DFT results

compound	symmetry	system	functional	remark	result
Nb5Cr4Al	P4/mmm	-	DFT-PBEsol	-	lowest optical phonon at the zone centre (negative if imaginary) 42.34 cm⁻¹
tetragonal Mo4 Ta1 W4 (100)	#139	slab thickness = 18.9 Å	DFT-r2SCAN	-	mean distance to the nearest neighbour 2.687 Å; distance between the film's outermost nuclei 17.32 Å; shortest distance between two atoms 2.536 Å
rhombohedral Ca3 N3 Si1	#148	-	PET-OMAD-S (machine-learned potential)	-	elastic constant C44 101.0 GPa; highest zone-centre vibration of the computed cell 702.7 cm⁻¹; Poisson's ratio (Hill average) 0.204; longitudinal speed of sound in a polycrystal 8.027 km/s; transverse speed of sound in a polycrystal 4.896 km/s; elastic Debye temperature 651.1 K
tetragonal Cs1 H4 K1 Pd1 (100)	#119	slab thickness = 9.1 Å	DFT-r2SCAN	-	calculated band gap 2.96 eV
tetragonal Cl1 Lu1 O4 Sb2	#123	phosphorus dopant on an oxygen site (P_O), sublattice concentration 1/16	DFT-r2SCAN	-	net spin moment of the cell 1 μB; largest spin moment on one atom 0.461 μB
tetragonal As2 Fe4 Y1	#136	silicon dopant on an arsenic site (Si_As), sublattice concentration 1/8	DFT-r2SCAN	-	density of states within about 0.4 eV of the Fermi level 0.485 states/eV per atom; spin polarisation near the Fermi level -49.00 %; largest spin moment on one atom 2.850 μB
SrHf2N3	Immm	neutral Sr vacancy, 30-atom cell, from the pure elements	r2SCAN+SOC	doubtful: it includes the strain energy of another functional's geometry	formation energy 1.36 eV
pseudobrookite-type Al2TiO5	-	nickel dopant on an aluminum site (Ni_Al), dopant: Ni, 8.33%	MS1	-	net spin moment of the cell 1 μB
Sr2CoVO6	Fm-3m	-	DFT-r2SCAN	-	bulk modulus 194 GPa
orthorhombic Al3 Nb1 Ta2 W6	#71	-	vdW-DF2	doubtful: it includes the strain energy of another functional's geometry	formation energy 0.18 eV/atom
rhombohedral Ga2 O3	#160	neutral oxygen monovacancy (V_O) (site 3 of 3), cell size N_atoms = 35	DFT-r2SCAN	-	mean outward shift of the defect site's first shell of neighbours 0.075 Å; largest shift of a host atom 0.318 Å
monoclinic Al1 Cu3 Pt4 (100)	#12	slab thickness = 7.9 Å	EAM (force field)	-	surface energy 2.28 J/m2
BaSrSbI	R3m	(11-20) surface, 4.9 Å film	DFT-r2SCAN	-	surface energy 0.47 J/m2
TbAl2	Fd-3m	In substituting for Al, 1 in 16	DFT-PBEsol	-	lattice constant a 7.813 Å; mean distance from the doped site to its 6 nearest neighbours 2.820 Å; change in volume per atom 1.462 %
monoclinic Ge4 Ni3 Pt1	#6	-	MACE-MPA-0 (machine-learned potential)	-	bulk modulus 124 GPa
CsCl-type VRu	-	-	LDA (VWN)	-	density of states within about 0.4 eV of the Fermi level 1.669 states/eV per atom